1. substitutional P at the Ru site 2.1 Å below the Al/Ru-terminated RuAl(110) surface: rev-vdW-DF2 (remark: this method missed its lab check on pure metals) substitution energy (P taken from gaseous PH3 minus 3/2 H2, Ru returned to solid Ru) -0.15 eV, segregation energy (from the like site 4.2 Å deep, negative if this site is favored) -0.82 eV
2. single S_Si defect in the first atomic layer of Ni/Si-terminated NiSi(111), axes chosen so that b < a < c: rev-vdW-DF2 (remark: this method missed its lab check on pure metals) substitution energy (S taken from gaseous H2S minus H2, Si returned to solid Si) -0.72 eV, segregation energy (from the like site 4.9 Å deep, negative if this site is favored) -1.54 eV
3. Nb_Co defect 3.8 Å beneath the Si-terminated (111) surface of CoSi2, off-site relaxation of Nb: r2SCAN+rVV10 on rescaled rev-vdW-DF2 geometries (remark: the same calculation in rev-vdW-DF2 missed its lab check on pure metals; the thin clean slab is slightly more stable with its upper planes slid) substitution energy (Nb taken from solid Nb, Co returned to ferromagnetic solid Co) 1.87 eV
4. Br substituting for one Ru atom 2.3 Å beneath the stepped Ru(10-15) surface: r2SCAN+rVV10 on rescaled rev-vdW-DF2 geometries (remark: the same calculation in rev-vdW-DF2 missed its lab check on pure metals; metastable, as the impurity lies over 1 eV lower away from the site) substitution energy (Br taken from gaseous HBr minus ½ H2, Ru returned to solid Ru) 4.22 eV, segregation energy (from the like site 3.9 Å deep, negative if this site is favored) -0.26 eV
5. Ti substituting for one Ir atom 0.7 Å beneath the stepped Ir(211) surface: BEEF-vdW on rescaled rev-vdW-DF2 geometries (remark: the same calculation in rev-vdW-DF2 missed its lab check on pure metals) substitution energy (Ti taken from solid Ti, Ir returned to solid Ir) -2.56 eV, segregation energy (from the like site 4.6 Å deep, negative if this site is favored) -0.13 eV
6. substitutional Ru on one Al site 1.1 Å below the Al-terminated Al3Ti(110) surface: RPBE on rescaled rev-vdW-DF2 geometries (remark: the same calculation in rev-vdW-DF2 missed its lab check on pure metals) substitution energy (Ru taken from solid Ru, Al returned to solid Al) -0.01 eV, segregation energy (from the like site 4.0 Å deep, negative if this site is favored) -0.73 eV
7. single Br_Si defect in the first atomic layer of Co/Si-terminated CoSi(100), off-site relaxation of Br: RPBE on rescaled rev-vdW-DF2 geometries (remark: the same calculation in rev-vdW-DF2 missed its lab check on pure metals; the clean slab may be magnetic) substitution energy (Br taken from gaseous HBr minus ½ H2, Si returned to solid Si) 0.52 eV
8. Pd(111) with one top-layer Pd atom replaced by Br, off-site relaxation of Br: RPBE on rescaled rev-vdW-DF2 geometries (remark: the same calculation in rev-vdW-DF2 missed its lab check on pure metals) substitution energy (Br taken from gaseous HBr minus ½ H2, Pd returned to solid Pd) -0.11 eV, segregation energy (from the like site 4.5 Å deep, negative if this site is favored) -2.07 eV
9. N in place of one Si atom 0.5 Å below the Si-terminated tetragonal MoSi2(112) surface, N relaxes off the site: r2SCAN+rVV10 on rescaled rev-vdW-DF2 geometries (remark: the same calculation in rev-vdW-DF2 missed its lab check on pure metals; metastable, as a structure with a displaced host atom lies over 1 eV lower) substitution energy (N taken from gaseous NH3 minus 3/2 H2, Si returned to solid Si) 2.26 eV, segregation energy (from the like site 4.4 Å deep, negative if this site is favored) -1.90 eV
10. Mo substituting for Ta in amorphous Cu50Ta50, mean across local environments, one per site: RPBE on r2SCAN geometries (remark: not checked against measurements; a learned potential made the glass; only 2 sites gave a value) substitution energy (against bulk Mo and bulk Ta) 0.07 eV
11. O_Ta defect 1.2 Å beneath the Si-terminated (10-12) surface of TaSi2, off-site relaxation of O: BEEF-vdW on rescaled rev-vdW-DF2 geometries (remark: the same calculation in rev-vdW-DF2 missed its lab check on pure metals; metastable, as the impurity lies lower away from the site) substitution energy (O taken from gaseous H2O minus H2, Ta returned to solid Ta) 1.61 eV, segregation energy (from the like site 4.2 Å deep, negative if this site is favored) -2.62 eV
12. platinum incorporated at one Si lattice site 2.5 Å beneath the Si-terminated (112) surface of WSi2 (tetragonal): RPBE on rescaled rev-vdW-DF2 geometries (remark: the same calculation in rev-vdW-DF2 missed its lab check on pure metals; metastable, as a structure with a displaced host atom lies over 1 eV lower) substitution energy (Pt taken from solid Pt, Si returned to solid Si) 1.41 eV, segregation energy (from the like site 4.4 Å deep, negative if this site is favored) -0.44 eV
13. substitutional Ag at the Ir site 0.3 Å below the Al/Ir-terminated IrAl(110) surface: BEEF-vdW on rescaled rev-vdW-DF2 geometries (remark: the same calculation in rev-vdW-DF2 missed its lab check on pure metals) substitution energy (Ag taken from solid Ag, Ir returned to solid Ir) 0.84 eV, segregation energy (from the like site 4.4 Å deep, negative if this site is favored) -1.52 eV
14. one Cl atom filling a single Si vacancy in the top atomic layer of the Si-terminated (021) facet of ZrSi2, axes c < a < b, Cl relaxes off the site: rev-vdW-DF2 (remark: this method missed its lab check on pure metals) substitution energy (Cl taken from gaseous HCl minus ½ H2, Si returned to solid Si) -1.81 eV, segregation energy (from the like site 5.6 Å deep, negative if this site is favored) -3.72 eV
15. Al/Co-terminated CoAl(110) with one Al atom 2.1 Å below the surface replaced by Si: r2SCAN+rVV10 on rescaled rev-vdW-DF2 geometries (remark: the same calculation in rev-vdW-DF2 missed its lab check on pure metals; the slab may have a lower magnetic state) substitution energy (Si taken from solid Si, Al returned to solid Al) -0.31 eV, segregation energy (from the like site 4.1 Å deep, negative if this site is favored) -0.26 eV
16. Mn in place of one Cu atom in the top plane of the Cu(111) surface: BEEF-vdW on rescaled rev-vdW-DF2 geometries (remark: the same calculation in rev-vdW-DF2 missed its lab check on pure metals) substitution energy (Mn taken from a free Mn atom, Cu returned to solid Cu) -2.93 eV, segregation energy (from the like site 4.1 Å deep, negative if this site is favored) 0.05 eV
17. As in place of one Ni atom 2.0 Å below the ferromagnetic Ni(111) surface: rev-vdW-DF2 (remark: this method missed its lab check on pure metals) substitution energy (As taken from gaseous AsH3 minus 3/2 H2, Ni returned to ferromagnetic solid Ni) -1.24 eV, segregation energy (from the like site 4.0 Å deep, negative if this site is favored) 0.03 eV
18. substitutional N on one Si site 1.9 Å below the Si-terminated NbSi2(10-12) surface, off-site relaxation of N: BEEF-vdW on rescaled rev-vdW-DF2 geometries (remark: the same calculation in rev-vdW-DF2 missed its lab check on pure metals) substitution energy (N taken from gaseous NH3 minus 3/2 H2, Si returned to solid Si) 2.20 eV, segregation energy (from the like site 4.1 Å deep, negative if this site is favored) -1.08 eV
19. Si-terminated MnP-type RhSi(011) with one Si atom replaced by O at a depth of 4.2 Å, indexed with b < a < c, O off-site after relaxation: rev-vdW-DF2 (remark: this method missed its lab check on pure metals) substitution energy (O taken from gaseous H2O minus H2, Si returned to solid Si) 3.87 eV
20. substitutional I on one Si site 4.5 Å below the Si-terminated IrSi(011) surface, axes chosen so that b < a < c: r2SCAN+rVV10 on rescaled rev-vdW-DF2 geometries (remark: the same calculation in rev-vdW-DF2 missed its lab check on pure metals; a whole plane shifted sideways, so it may depend on the slab's size) substitution energy (I taken from gaseous HI minus ½ H2, Si returned to solid Si) 3.63 eV
21. Ta_Mo defect 4.1 Å beneath the Si-terminated (110) surface of Mo3Si: RPBE on rescaled rev-vdW-DF2 geometries (remark: the same calculation in rev-vdW-DF2 missed its lab check on pure metals) substitution energy (Ta taken from solid Ta, Mo returned to solid Mo) -0.15 eV
22. CuAl2(001) (θ phase, Al termination) with Ru on one top-plane Al site, off-site relaxation of Ru: rev-vdW-DF2 (remark: this method missed its lab check on pure metals; run without spin, though it may be magnetic) substitution energy (Ru taken from solid Ru, Al returned to solid Al) 0.09 eV, segregation energy (from the like site 4.7 Å deep, negative if this site is favored) 0.18 eV
23. single tin solute atom on a substitutional site 1.2 Å below the (110) surface of rhodium: rev-vdW-DF2 (remark: this method missed its lab check on pure metals) substitution energy (Sn taken from solid α-Sn, Rh returned to solid Rh) -1.18 eV
24. one C atom filling a single Si vacancy in the top atomic layer of the Si-terminated (111) facet of NiSi2, off-site relaxation of C: BEEF-vdW on rescaled rev-vdW-DF2 geometries (remark: the same calculation in rev-vdW-DF2 missed its lab check on pure metals) substitution energy (C taken from gaseous CH4 minus 2 H2, Si returned to solid Si) 4.27 eV